First-principles data

cubic MoF6 (Im-3m) | HSE06+D3 | calculated minimum direct band gap: 6.36 eV | calculated E$_g$^SOC: 6.22 eV | calculated density: 2.71 g cm⁻³ | signed distance to the hull of all other phases (positive above): 24 meV/atom; vs measured: density 2.88 g/cm³ (body-centred cubic, 278 K)
Re$_5$Co$_2$ (R$\bar{3}$m, No. 166) | r2SCAN | magnetic moment per atom: 0.64 μB per atom
Be$_{15}$RuO$_{16}$ (Cm, No. 8) | r2SCAN | calculated VBM–CBM gap: 1.74 eV
Zr$_2$SiAs$_3$ (P$\bar{4}$m2, No. 115) | PBEsol | atomic volume: 18.0 Å³ per atom
Ca$_2$Ni$_9$Ga (Cmmm, No. 65) | r2SCAN | bulk modulus B$_0$: 136 GPa
CaSiP$_2$ (I$\bar{4}$2d, No. 122) | r2SCAN | atomic volume: 21.6 Å³ per atom
Ru$_2$CrGe (Fm$\bar{3}$m, No. 225) | r2SCAN | magnetic moment per atom: 0.00 μB per atom
HoBiSe$_3$ (R3m, No. 160) | r2SCAN+rVV10 | modulus of rigidity: 21 GPa | Young's modulus: 52 GPa